TiMoTaC3 (P3m1), pressurized to 16 GPa / GGA-PBEsol / mean atomic volume 9.9 Å^3/atom